First-principles data

compound	symmetry	method	remark	result
HoCrO₄	I4₁/amd	r2SCAN+rVV10	4f moments left out	largest local moment 0.81 Bohr magnetons; magnetisation μ0M 0.15 T; energy by which FM order is favored over the best competing order 15 meV per magnetic atom
Co8Ni23Ru	P4/mmm	DFT-r2SCAN	the magnetic order is undecided	largest local moment 2.05 Bohr magnetons; magnetisation μ0M 1.14 T; abs((N_↑ − N_↓)/(N_↑ + N_↓)) at EF 68 %; energy by which FM order is favored over the best competing order 51 meV per magnetic atom
TiMoN₂	P4/mmm	DFT-r2SCAN	-	largest local moment 0.66 Bohr magnetons; magnetisation μ0M 0.00 T; abs((N_↑ − N_↓)/(N_↑ + N_↓)) at EF 0.00 %; energy by which FM order is favored over the best competing order -27 meV per magnetic atom
V₂SiO₅	P1̄	DFT-r2SCAN	the magnetic order is undecided	largest local moment 1.47 Bohr magnetons; magnetisation μ0M 0.00 T; energy by which FM order is favored over the best competing order -33 meV per magnetic atom